Task: estimate the r²SCAN with half a core hole result for a hydroxyl's O at interstitial H (charge +1) in amorphous oxide with a metal composition of In:Ga:Zn = 3:2:1 (remark: such values missed their lab check; a learned potential made the glass; some sites include a lasting rearrangement of the glass).
Answer: O K-edge NEXAFS centroid shift scatter (1σ, N = 32 sites) 0.28 eV, shift of the intensity-weighted mean energy of the oxygen K-edge absorption from the same atom's defect-free value, averaged across the 3 sites where the absorber is bound to 1 Ga and 1 Zn 1.25 eV, centroid shift of the O K-edge X-ray absorption, same atom with versus without the defect, mean over 4 sites bonded to 2 In 1.33 eV, shift of the intensity-weighted mean energy of the oxygen K-edge absorption from the same atom's defect-free value, averaged across the 8 sites where the absorber is bound to 2 In and 1 Ga 1.38 eV, shift of the intensity-weighted mean energy of the oxygen K-edge absorption from the same atom's defect-free value, averaged across the 4 sites where the absorber is bound to 2 In and 1 Zn 1.29 eV and shift of the intensity-weighted mean energy of the oxygen K-edge absorption from the same atom's defect-free value, averaged across the 5 sites where the absorber is bound to 1 In and 1 Ga 1.57 eV

Task: estimate the LAK with a full core hole on r²SCAN geometries result for the O atom (of those within 4 Å) whose 1s level changes most at an O vacancy (charge +2) in amorphous gallium zinc oxide with an atomic Ga:Zn ratio of 5:1 (remark: such values missed their lab check; a learned potential made the glass; some sites include a lasting rearrangement of the glass).
Answer: O K-edge NEXAFS centroid shift scatter (1σ, N = 35 sites) 0.32 eV, shift of the intensity-weighted mean energy of the oxygen K-edge absorption from the same atom's defect-free value, averaged across the 6 sites where the absorber is bound to 2 Ga and 1 Zn -0.02 eV, centroid shift of the O K-edge X-ray absorption, same atom with versus without the defect, mean over 20 sites bonded to 3 Ga -0.18 eV and shift of the intensity-weighted mean energy of the oxygen K-edge absorption from the same atom's defect-free value, averaged across the 5 sites where the absorber is bound to 3 Ga and 1 Zn -0.07 eV